Calculated properties

Compound	Symmetry	Case	Theory	Result
ordered Na0.5Li0.5S	No. 12	(010) face, 6.9 Å film	DFT (LDA)	valence band maximum below the vacuum level 4.5 eV
HfSnS4	No. 12	atomically thin sheet, 2 layers	PBE+D3(BJ)	energy of cleavage 0.4 J/m²